Calculated properties

Task: estimate the ωB97M-V//ωB97X-D3(BJ) result for loss of Cl⁺ from gas-phase CoF₂Cl⁺ leaving neutral CoF₂ (remark: not checked against measurements; a ground state's spin is unsure).
Answer: reaction energy for dissociation at 0 K 2.96 eV